Computed values

AuCoSi2 (010) surface (Pmn2_1, No. 31), 5.5 Å thin film
functional: PW91
work function: 4.9 eV

HfTiSi2 (Pmc21), (110) surface, 9.0 Å film
functional: PBEsol
work function: 3.4 eV

CoTe (P63/mmc), (10-10) surface, 10.0 Å film
functional: PBEsol
work function: 4.6 eV

Bi2GeTe4, Bi_{Ge}^{×} center in a sheet, in-plane strain ε_xx = ε_yy = +1%, 28 atoms per cell
functional: PBE
remark: doubtful
work function: 4.4 eV

B2 AlRu (110) surface, 6.3 Å thin film
functional: PBE
work function: 4.9 eV

β-Si2Sr (110) surface (I4_1/amd, No. 141), 14.0 Å thin film
functional: PBEsol+D3(BJ)
work function: 3.3 eV

BCLa (100) surface (I4mm, No. 107), 6.0 Å thin film
functional: r²SCAN+SOC
work function: 3.4 eV

RhRu (11-20) surface (R-3m, No. 166), 8.0 Å thin film
functional: PBEsol
work function: 4.5 eV

CoNi2Si6 (100) surface (I4/mmm, No. 139), 7.6 Å thin film
functional: PW91
work function: 4.8 eV

Te2Zr (P-3m1, No. 164), 2D form, 2-layer stack
functional: PBE+D3(BJ)
work function: 4.9 eV

O1-CoO2 (P-3m1, No. 164), 2D form, 4-layer stack
functional: r²SCAN+D3(BJ)
work function: 8.1 eV

CoGeIrSi (100) surface (P2_1, No. 4), 9.4 Å thin film
functional: PBE
work function: 4.6 eV